gas-phase dissociative electron attachment e⁻ + Si(O)Me → SiO + CH3⁻ | r2SCAN-D4//ωB97X-D3(BJ) (remark: not checked against measurements) | thermochemical threshold energy at 0 K: 1.23 eV
gas-phase dissociative ionization e⁻ + GeH3(iBu) → GeH2(iBu)⁺ + H + 2 e⁻ | ωB97M-V//ωB97X-D3(BJ) (remark: not checked against measurements) | thermochemical threshold energy at 0 K: 10.38 eV
electron-impact ion-pair formation from gas-phase Ag(N₂) giving N₂⁺ + Ag⁻ | CCSD(T)//ωB97X-D3(BJ) (remark: not checked against measurements) | thermochemical threshold energy at 0 K: 14.27 eV
gas-phase electron-impact dissociative ionization Rh(NH₂) + e⁻ → NH₂⁺ + Rh + 2e⁻ | CCSD(T)//ωB97X-D3(BJ) (remark: not checked against measurements; a ground state's spin is unsure; an atom's spin-orbit lowering may be too small) | thermochemical threshold energy at 0 K: 13.67 eV
the gas-phase dissociative electron attachment e⁻ + SiF3(hfac) → SiF3 + hfac⁻, hfac: hexafluoroacetylacetonato | PBE0-D3(BJ)//ωB97X-D3(BJ) (remark: not checked against measurements) | thermochemical threshold energy at 0 K: 0.46 eV
gas-phase dissociative ionization e⁻ + InMeBr → InBr⁺ + CH3 + 2 e⁻ | ωB97M-V//ωB97X-D3(BJ) (remark: not checked against measurements) | thermochemical threshold energy at 0 K: 9.85 eV
gas-phase dissociative electron attachment e⁻ + Ge(vinyl)4 → Ge(vinyl)3 + C2H3⁻ | PBE0-D3(BJ)//ωB97X-D3(BJ) (remark: not checked against measurements) | thermochemical threshold energy at 0 K: 2.97 eV
gas-phase dissociative ionization e⁻ + SeH(tBu) → Se(tBu)⁺ + H + 2 e⁻ | PBE0-D3(BJ)//ωB97X-D3(BJ) (remark: not checked against measurements) | thermochemical threshold energy at 0 K: 11.46 eV